Simulation summary

[r2SCAN ΔSCF] amorphous InGaZnO4, Zn atom (with a share of the trapped electrons; neighbours O at 2.01 and 2.12 Å; nearest metal Zn at 2.44 Å; 1.78 Å from the defect) at an O vacancy (charge 0; the missing O was bonded to 1 Ga and 2 Zn; nearest metals Zn at 1.8 Å, Zn at 2.4 Å, Ga at 3.5 Å, Zn at 3.6 Å and Zn at 3.6 Å) (remark: not checked against measurements; a learned potential made the glass; it may ionize in a larger cell; includes a lasting rearrangement of the glass): ΔBE(Zn 2p) relative to the Zn mean in the defect-free film = -0.12 eV